Calculations on the reaction Zn-O + H2 → Zn-H + H-O of one molecule with one Zn-O bond in amorphous Zn2SiO4 (at one 2.01 Å bond picked for a low product, with the attacked Zn bonded to 5 O, and the leaving O to 1 Si and 2 Zn at angles of 95° and 140° to the bond, in the product) with r²SCAN+rVV10 (remark: a learned potential made the glass; other bonds change too; reducing the cations instead may be far more favourable) yield a distance from the attacked Zn to the leaving O of 3.17 Å, a distance from the attacked Zn to the molecule's attacking H of 1.62 Å, a distance from the molecule's attacking H to the transferred H of 3.18 Å and a distance from the leaving O to the transferred H of 0.99 Å.
Calculations on the reaction Zn-O + H2O → Zn-OH + H-O of one molecule with one Zn-O bond in a-ZnSnO3 (at one 2 Å bond picked for a low transition state, with the attacked Zn bonded to 4 O, and the leaving O to 2 Zn and 1 Sn at angles of 97° and 125° to the bond, with the molecule beside it, before it reacts) with r²SCAN+rVV10 (remark: a learned potential made the glass; other bonds change too) yield a distance from the attacked Zn to the leaving O of 1.98 Å, a distance from the attacked Zn to the molecule's O of 3.04 Å, a distance from the molecule's O to the transferred H of 1.01 Å and a distance from the leaving O to the transferred H of 3.49 Å.